Simulation summary

NiAl (CsCl prototype), Σ3 (111)[1-10] symmetric tilt GB, O interstitial, Γ = 1/0.57 atoms/nm² by PBEsol (remark: not checked against measurements) => segregation energy from an interstitial site in bulk NiAl (negative if bound) (most stable site) -1.32 eV